First-principles data

Compound & Space group & Theory & Remark & Onset of direct absorption at 1 per μm [eV] & Computed onset above band gap [eV] & Onset of direct absorption at 10 per μm [eV] & Direct absorption at 589 nm [per μm] & Efficiency of an ideal solar cell 0.5 μm thick by direct absorption [%] \\
\hline
CaMnF$_5$ & P2$_1$/c, No. 14 & r2SCAN+U shifted to the HSE06 gap & - & 5.89 & 1.92 & 6.39 & 0.00 & 0.0 \\
Rb2Ti4H3F21 & P-1 & r2SCAN shifted to the HSE06 gap & - & 7.10 & 0.19 & 7.41 & 0.00 & 0.0 \\
Li$_4$GdBiO$_6$ & C2, No. 5 & r2SCAN shifted to the HSE06 gap & - & 3.51 & 0.24 & 4.06 & 0.00 & 1.2 \\
C14H40Si6 & P-1 & r2SCAN+rVV10 shifted to the HSE06 gap & - & 6.25 & 0.19 & 7.45 & 0.00 & 0.0 \\
Np$_2$H$_2$Br$_3$Cl & P3m1, No. 156 & r2SCAN+rVV10 shifted to the HSE06 gap & - & 2.96 & 0.00 & 3.03 & 0.00 & 4.9 \\
Rb4TlBr5 & I4/m & r2SCAN shifted to the HSE06 gap with spin–orbit coupling & - & 4.17 & 0.00 & 4.17 & 0.00 & 0.0 \\
KTlB2Cl8 & R-3 & r2SCAN shifted to the HSE06 gap with spin–orbit coupling & - & 5.96 & 0.06 & 5.98 & 0.00 & 0.0 \\
β-BaV$_2$(P$_2$O$_7$)$_2$ & - & r2SCAN+U shifted to the HSE06 gap & - & 3.31 & 0.07 & 5.48 & 0.00 & 1.7 \\
C10H8BrNO2 & P-1 & r2SCAN+rVV10 shifted to the HSE06 gap & - & 3.98 & 0.20 & 4.16 & 0.00 & 0.1 \\
ScGeNbO$_6$ & P4$_2$nm, No. 102 & r2SCAN shifted to the HSE06 gap & - & 4.44 & 0.79 & 5.10 & 0.00 & 0.0 \\
CsCeIn$_2$Cl$_6$ & R3, No. 146 & r2SCAN+U shifted to the HSE06 gap & - & 5.03 & 0.78 & 6.31 & 0.00 & 0.0 \\
C$_2$H$_6$ClN$_5$O$_4$ & P$\bar{1}$, No. 2 & r2SCAN+rVV10 shifted to the HSE06 gap & - & 5.83 & 0.15 & 5.91 & 0.00 & 0.0 \\
K$_3$Mo$_2$O$_6$F$_3$ & P6$_3$/mmc, No. 194 & r2SCAN shifted to the HSE06 gap & - & 5.74 & 0.40 & 5.80 & 0.00 & 0.0 \\
Na$_2$LuMoO$_4$(PO$_4$) & Ibca, No. 73 & r2SCAN shifted to the HSE06 gap & - & 5.76 & 0.05 & 6.04 & 0.00 & 0.0 \\
Na$_6$U$_2$Mo$_4$O$_{21}$ & P$\bar{1}$, No. 2 & r2SCAN shifted to the HSE06 gap & - & 4.10 & 0.01 & 4.15 & 0.00 & 0.0 \\
PmSc(BO3)2 & R-3 & r2SCAN shifted to the HSE06 gap & 4f levels left out & 6.53 & 0.03 & 7.02 & 0.00 & 0.0 \\